Formula & Symmetry & Case & Functional & Local magnetic moment on Mn [Bohr magnetons] \\
\hline
ruthenium & P6$_3$/mmc, hexagonal & Mn impurity on the (0001) surface, unreconstructed vicinal (01-19) surface with alternating A and B steps, mean terrace width 10.5 Å, Mn adatom attached to the close-packed B step (triangular microfacet), one Mn per 8.1 Å of step length & GGA-PBEsol & 3.5 \\